{"formula": "water-induced Cd–Te bond scission in aqueous Cd(OH)(H2O)2-TeH (a molecular model of CdTe)", "case": "3 extra explicit H2O, pure water, hydrolysis reaction", "xc": "r2SCAN-D4/SMD//B3LYP-D4", "remark": "this method missed its lab check; the change with temperature is unreliable; the metal has fewer neighbors than in many solids, so may react far more easily than its film; the metal may hold too few waters; ωB97M-V's barriers on metals are below measured ones", "log10 of the reaction rate per bond in 1/s from the Eyring equation for pure water at 80 °C": 3.7, "log10 of the reaction rate per bond in 1/s from the Eyring equation for pure water at 160 °C": 4.2}
{"formula": "beta-Si3N4", "sg": "P63/m", "case": "Mg on Si's site next to P on Si's site, charge 0, spin 1/2, about C1 symmetry, nucleus: Mg with 4 N at 1.92 to 2.00 Å, part of the defect, 2.0 Å from the atom with the most spin", "xc": "r2SCAN on HSE06 geometries", "remark": "the sign means little, as η is near 1", "²⁵Mg quadrupolar coupling constant CQ [MHz]": -7.63}